First-principles data

Within r²SCAN+rVV10, a neutral Cu vacancy (site 1 of 2) in Cu3VSe2Te2 in Cmm2 (32-atom cell, from the pure elements) (remark: doubtful: it includes the strain energy of another functional's geometry) is found to have a formation enthalpy of 0.96 eV.

A neutral Mn-on-Hf antisite in ScHf2Mn9 in C2/m (36-atom cell, from the pure elements) was studied in r2SCAN (remark: doubtful: the cell may not be fully relaxed), where its formation enthalpy equals 1.34 eV.

Within r2SCAN, the neutral point defect V_{Br} (site 2 of 2) in rhombohedral Na₂PbMnBr₆ in R3, no. 146 (30-atom cell, from the pure elements) is found to have a formation enthalpy of 3.27 eV.

A neutral C interstitial in Pd6Sn2P in P31m (27-atom cell, from the pure elements) was studied in HSE06 (remark: doubtful: it includes the strain energy of another functional's geometry), where its formation enthalpy equals 4.05 eV.

The neutral point defect V_{Cu} (next to 4 Al and 8 Pt) in tetragonal Pt₃Cu₂Al₃ in P4mm, no. 99 (32-atom cell, from the pure elements) was studied in PBEsol, where its formation enthalpy equals 0.77 eV.

Within r²SCAN+SOC, the neutral point defect Nᵢ in hexagonal TiPdIn in P6₃/mmc, no. 194 (36-atom cell, from the pure elements) (remark: doubtful: it includes the strain energy of another functional's geometry) is found to have a formation enthalpy of 0.03 eV.

Within r2SCAN, the neutral point defect Mo_{Ta} (site 1 of 2) in rhombohedral Ta₄Mo₃ in R3̄m, no. 166 (28-atom cell, Mo-rich) is found to have a formation enthalpy of -0.51 eV.

Within r²SCAN+SOC, the neutral point defect V_{Pt} (8-fold site) in tetragonal Ca₂TaPt₃Ge₄ in P4̄m2, no. 115 (30-atom cell, from the pure elements) is found to have a formation enthalpy of 2.83 eV.

The neutral point defect Irᵢ in tetragonal La₂Ir₄AsP₃ in P4̄m2, no. 115 (30-atom cell, from the pure elements) was studied in PBEsol (remark: doubtful: the cell, or its vacuum, may be too small for this result), where its formation enthalpy equals 3.45 eV.

Within PET-OMAD-S (machine-learned potential), the neutral point defect V_{Te} (5-fold site) in monoclinic Pd₂SnTe₃Se₃ in Cm, no. 8 (27-atom cell, from the pure elements) is found to have a formation enthalpy of 0.59 eV.

A neutral Y vacancy (next to 2 Al and 2 Se) in Y4AlSe2 in P21/m (28-atom cell, from the pure elements) was studied in PBEsol (remark: doubtful: it relaxed to a cell whose proportions differ from the given one's by over 8%), where its formation enthalpy equals 2.45 eV.

Within r²SCAN+rVV10, a neutral Sn-on-Te antisite (next to 2 Mg, 3 Pb and 1 Sn) in MgPb3Sn2Te6 in P-1 (36-atom cell, from the pure elements) (remark: doubtful: it includes the strain energy of another functional's geometry) is found to have a formation enthalpy of 2.40 eV.

The neutral point defect V_{S} (site 7 of 7) in rhombohedral Nb₃MoS₇Se in R3m, no. 160 (36-atom cell, from the pure elements) was studied in r²SCAN+rVV10, where its formation enthalpy equals 2.63 eV.

Within LDA, a neutral Mo vacancy in Na4MoN2O2 in P-1 (36-atom cell, from the pure elements) (remark: doubtful: it includes the strain energy of another functional's geometry) is found to have a formation enthalpy of 6.16 eV.

The neutral point defect S_{Sn} (site 5 of 8) in triclinic Sn₈Ge₂S₉Se in P1, no. 1 (40-atom cell, from the pure elements) was studied in HSE06 (remark: doubtful: it includes the strain energy of another functional's geometry), where its formation enthalpy equals 1.60 eV.

A neutral Al vacancy in TiPt2Al in P4/mmm (32-atom cell, from the pure elements) was studied in r2SCAN, where its formation enthalpy equals 1.15 eV.

The neutral point defect Alᵢ in trigonal Sr₃NiAl₃Ge₂ in P31m, no. 157 (27-atom cell, from the pure elements) was studied in PBEsol, where its formation enthalpy equals 0.70 eV.

The neutral point defect v_{Se} (site 3 of 4) in trigonal W₃VS₄Se₄ in P3m1, no. 156 (36-atom cell, from the pure elements) was studied in HSE06+D3(BJ) (remark: doubtful: it includes the strain energy of another functional's geometry), where its formation enthalpy equals 3.54 eV.

Within rev-vdW-DF2, a neutral W vacancy (site 1 of 2) in TaW2MoSe8 in Cm (24-atom cell, from the pure elements) (remark: doubtful: it includes the strain energy of another functional's geometry) is found to have a formation enthalpy of 4.35 eV.

Within r²SCAN+rVV10, the neutral point defect V_{Ti} in hexagonal Ti₃Ir₂NiAl₃ in P6̄2m, no. 189 (27-atom cell, from the pure elements) is found to have a formation enthalpy of 3.63 eV.

Within r²SCAN+D3(BJ), a neutral Ti vacancy in TiSnS2Se2 in P-3m1 (54-atom cell, from the pure elements) is found to have a formation enthalpy of 7.64 eV.

The neutral point defect V_{Ba} (6-fold site) in orthorhombic Ba₂AuCu in Amm2, no. 38 (24-atom cell, from the pure elements) was studied in r2SCAN, where its formation enthalpy equals 1.62 eV.

Within HSE06, the neutral point defect V_{Al} in orthorhombic BaAg₂AlSe₄ in I222, no. 23 (32-atom cell, from the pure elements) (remark: doubtful: it includes the strain energy of another functional's geometry) is found to have a formation enthalpy of 4.29 eV.

Within r2SCAN, the neutral point defect In_{Co} in hexagonal CoCuIn₂ in P6/mmm, no. 191 (36-atom cell, from the pure elements) is found to have a formation enthalpy of 1.00 eV.